Simulation summary

Formula & Space group & Method & Net moment [μB/atom] \\
\hline
η-Mo$_6$Ni$_6$C & - & r²SCAN & 0.00 \\
Sr$_3$Al$_2$P$_4$ & C2/c, no. 15 & r²SCAN & 0.00 \\